* strontium hafnium zirconium oxide Sr₄HfZrO₈ (P2/m): HSE06@PBE calculated energy gap 5.2 eV
* Ti₃GeS₄Se₄, two-dimensional crystal: PBEsol (remark: doubtful: the cell and its end members may not have kept one structure) mixing energy relative to isostructural TiSSe and GeSSe sheets 24.12 meV atom⁻¹
* potassium gallium fluoride KGaF₄ (I4̄m2), (100) surface plane, 14.9 Å thick layer: PBEsol extent of the slab's atomic coordinates along the surface normal 13.86 angstrom
* antifluorite Be₂B, Si-for-Be substitution (Si_Be), substitution level 1/32: PET-OMat-S (machine-learned potential) energy of substitution -0.9 eV